The reaction SiH4(g) + H* → SiH3* + H2(g) (exchange with a surface group; the molecule's Si atom gives one of its own H atoms to the leaving group, and takes the surface's) at a surface C atom on 4H-SiC(000-1) surface covered with H atoms (0.98 nm² cell) was studied in r2SCAN+rVV10, where its length of the new Si-C bond in the product equals 1.86 Å and its length of the new Si-H bond in the product equals 1.49 Å.